Simulation summary

Q: What does r²SCAN+rVV10 give for the band of the symmetric Ga-C stretch of CH3 bonded to Ga (mixed with the motion of the slab's own bonds; 2 modes per cell) at the reacting site after the step O-H* + GaMe3 → O-GaMe2* + CH4 on alpha-cristobalite SiO₂ (101) surface carrying 4.9 × 10¹⁴ single silanols/cm² (in-plane cell area of 1.6 nm²) (remark: such values missed their lab check in r2SCAN+rVV10; the product may have lower forms; less sure, as it couples to atoms that were held)?
A: The harmonic vibrational frequency (intensity-weighted average) is 552 cm⁻¹ and the vibrational wavenumber in the harmonic approximation with hydrogen exchanged for deuterium is 514 cm⁻¹.

Task: estimate the RPBE at r²SCAN's lattice result for the Oᵢ-Au_Si complex in diamond cubic silicon (Fd3̄m) (charge -1, Cs symmetry, local vibrational mode: the 2nd highest of 2, mostly of atoms other than the defect's O).
Answer: harmonic wavenumber for a supercell of 64 lattice sites with single-k-point sampling 577 cm⁻¹